Calculated properties

Calculations on Si segregant at the Σ3 (111)[1-10] STGB in bcc W (0.70 nm² per solute atom) with r2SCAN meta-GGA (remark: not checked against measurements) yield a surface segregation energy from a substitutional site in bulk W, solute left at its as-cleaved site (negative if bound) of -2.15 eV.